Task: estimate the DFT-r2SCAN result for intermetallic FePt₅Cu₄ (P4/mmm).
Answer: number of 3d electrons per iron atom in filled states 6.5, EF-referenced center of mass of the occupied Fe 3d partial DOS -3.54 eV, number of 5d electrons per platinum atom in filled states 9.1, EF-referenced center of mass of the occupied Pt 5d partial DOS -3.18 eV, number of 3d electrons per copper atom in filled states 9.7 and EF-referenced center of mass of the occupied Cu 3d partial DOS -2.34 eV

Task: estimate the DFT-r2SCAN result for intermetallic Y₆AgAl₅ (Cmmm).
Answer: average Bader volume of Y 17.6 Å³, average Bader volume of Ag 28.0 Å³ and average Bader volume of Al 30.0 Å³